DFT results

crystal, case, functional, lowest static frequency in the superlattice at 300 K by SCPH in a learned potential [cm⁻¹], static frequency of the softest mode that doubles the cell at 300 K by SCPH in a learned potential [cm⁻¹], "anharmonicity σ, with zero-point motion, at 300 K by SCPH in a learned potential", temperature from which it is stable by SCPH in a learned potential [K], "anharmonicity σ, without zero-point motion, at 300 K by SCPH in a learned potential"
antiperovskite Ca3AuN, temperature: 300, "PET-MAD, anharmonic (SCPH), on a structure that the potential relaxed and DFT didn't", -33, -33, 0.38, 1880, 0.39